{"formula": "La2MnGaO6", "sg": "I4/mmm", "xc": "r2SCAN", "heat of formation [eV/atom]": -2.91}
{"formula": "CaHfAu2Ge2", "sg": "P-4m2", "xc": "PBE", "heat of formation [eV/atom]": -0.49}
{"formula": "trigonal Na2PO3", "sg": "P-31m, #162", "xc": "r2SCAN+rVV10", "heat of formation [eV/atom]": -2.34}
{"formula": "cubic Cs2Ge2O3", "sg": "I2_13, #199", "xc": "r2SCAN+rVV10", "heat of formation [eV/atom]": -1.62}
{"formula": "tetragonal Cs2KMnF6", "sg": "I4/mmm, #139", "xc": "r2SCAN+U+rVV10", "heat of formation [eV/atom]": -3.05}
{"formula": "hexagonal SrAlPO", "sg": "P6_3mc, #186", "xc": "r2SCAN", "heat of formation [eV/atom]": -2.11}
{"formula": "CrWF6", "sg": "R3", "xc": "r2SCAN+U", "heat of formation [eV/atom]": -2.67}
{"formula": "triclinic Li2MoNF5", "sg": "P-1, #2", "xc": "r2SCAN", "heat of formation [eV/atom]": -2.57}
{"formula": "cubic Ti4As3", "sg": "I-43d, #220", "xc": "PBE", "heat of formation [eV/atom]": -0.90}
{"formula": "trigonal Cu3Fe5O9", "sg": "P31m, #157", "xc": "r2SCAN", "heat of formation [eV/atom]": -1.27}
{"formula": "trigonal Li3Nd2LuSe2S4", "sg": "P-3m1, #164", "xc": "r2SCAN", "heat of formation [eV/atom]": -2.00}
{"formula": "IrTeBr", "sg": "Pnma", "xc": "optB86b-vdW", "heat of formation [eV/atom]": -0.09}
{"formula": "rhombohedral vanadium ferrite", "sg": "R3m, #160", "xc": "r2SCAN+U", "heat of formation [eV/atom]": -1.90}
{"formula": "orthorhombic GdBO2F2", "sg": "Cmcm, #63", "xc": "PBE", "heat of formation [eV/atom]": -3.15}
{"formula": "orthorhombic La4BiO4Br", "sg": "Cmmm, #65", "xc": "r2SCAN+rVV10", "heat of formation [eV/atom]": -3.19}
{"formula": "trigonal RuReCl6", "sg": "P-31m, #162", "xc": "r2SCAN", "heat of formation [eV/atom]": -0.78}